Simulation summary

| Crystal | Symmetry | System | Theory | Remark | Result |
|---|---|---|---|---|---|
| ordered ScIn0.5Ga0.5Si2O7 | C2 | - | PBEsol | - | density ρ 4.062 g cm⁻³; average nearest-neighbor distance ⟨dNN⟩ 1.712 Å; lattice parameter along the a axis 10.17 Å; lattice constant b 8.445 Å; c-axis length 6.457 Å; angle β between the conventional lattice vectors a and c 115.8 ° |
| ordered Sc0.5In0.5N | C2/m | - | WC | doubtful | reciprocal of the direction-averaged inverse hole effective mass 0.580 m_0 |
| ilmenite CdSnO3 | R-3 | (0001) surface, 15.0 Å film | vdW-DF2 | - | conduction band minimum below the vacuum level 5.17 eV |
| Be2CdZnTeSe3 | Cm | - | PBEsol | - | bulk modulus 63 GPa |